Computed values

At the PBEsol+D3(BJ) level, the orthorhombic Bi3InSe6(100) surface (No. 36) (11.5 Å film) (remark: doubtful: it includes the strain energy of another functional's geometry) shows a surface energy of 0.81 J/m². According to DFT-HSE06, neutral tin on the lead site (next to 3 Se and 3 Te) in trigonal Pb2SnSe2Te (No. 156) (24-atom cell) (remark: doubtful: the cells may differ in a second way, such as a distortion that only some of them made, so their differences needn't come from the stated change) has a largest shift of a host atom of 0.234 Å. According to AM05, the scheelite-type LuVO4(101) surface (No. 88) (4.5 Å film) (remark: doubtful: it includes the strain energy of another functional's geometry) has a surface energy of 0.67 J/m². According to DFT (LDA), a two-dimensional structure of Ge6SnSe8 has an electron affinity of 5.01 eV. At the SOGGA level, tetragonal LiCuAg2Cl4 (No. 121) shows a theoretical band gap of 1.05 eV. At the HSEsol level, a (110) film of Al2Se3 (about 7 Å thick, with S for the outermost Se) shows an ionization energy of 7.12 eV. At the DFT-HSE06 level, the orthorhombic Ru3B(110) surface (No. 63) (8.0 Å film) shows a work function of 4.31 eV. At the DFT-PBEsol level, the tetragonal Hf5In3(110) surface (No. 123) (4.3 Å film) shows a theoretical band gap of 0.00 eV. At the SG4 level, rhenium at a substitutional site in α-Sn (1 in 32) (remark: doubtful: it includes the strain energy of another functional's geometry) shows a substitution energy of 4.00 eV. At the DFT-HSE06 level, triclinic Ca10N4SeS3 (No. 1) shows a theoretical band gap of 2.31 eV. According to HLE17, a neutral Zr interstitial in Zr4As3 (I-43d) (28-atom cell) has a density of states within about 0.4 eV of the Fermi level of 0.637 states/eV per atom. At the DFT-r2SCAN level, the (100) surface of Hf2Si (I4/mcm) (13.0 Å film) shows a mean distance to the nearest neighbour of 2.698 Å, a distance between the film's outermost nuclei of 11.61 Å and a shortest distance between two atoms of 2.584 Å. According to DFT-PBEsol, a neutral Se-on-Te antisite in Hg4Se3Te (Pmn21) (32-atom cell, from the pure elements) has a formation energy of -0.13 eV. At the r2SCAN+rVV10 level, the monoclinic La2NiAgZn(001) surface (No. 11) (20.7 Å film) shows a work function of 3.02 eV. At the DFT-r2SCAN level, trigonal AuNiBi2 (No. 164) shows a density of states within about 0.2 eV of the Fermi level of 0.448 states/eV per atom and a mean Fermi velocity of 6.418 10⁵ m/s. According to DFT-PBEsol, the monoclinic Mg2Pd2In3(100) surface (No. 12) (9.1 Å film) has a work function of 3.99 eV. At the DFT-HSE06 level, monoclinic In6Ga6PN9As2 (No. 6) (close pair) shows a theoretical gap between filled and empty levels of 0.000 eV. At the DFT-PBEsol level, monoclinic La3Ni4Si2 (No. 12) shows a formation energy of -0.60 eV per atom. At the DFT-PBEsol level, orthorhombic HfTiV2Mo8 (No. 25) shows a volume of 16.4 Å³ per atom. According to r2SCAN+D3(BJ), neutral sulfur on the gold site (site 1 of 2) in orthorhombic Tl2Au4S3 (No. 59) (36-atom cell, from the pure elements) has a formation energy of 1.26 eV. According to DFT-r2SCAN, the (010) surface of BaV2O6 (C2/m) (7.5 Å film) has a surface energy of 0.28 J/m². At the DFT-r2SCAN level, orthorhombic KCaCl3 (No. 63) shows a lattice constant a of 4.056 Å, a lattice constant b of 13.43 Å and a lattice constant c of 10.14 Å. At the DFT-HSE06 level, a neutral oxygen interstitial defect in tetragonal RuCo2Ni (No. 123) (32-atom cell) shows a net spin moment of the cell of 54.36 μB and a largest spin moment on one atom of 2.310 μB. According to BLYP, the trigonal MgLaCu2Ga2(10-10) surface (No. 164) (11.0 Å film) (remark: doubtful: it includes the strain energy of another functional's geometry) has a surface energy of 1.05 J/m².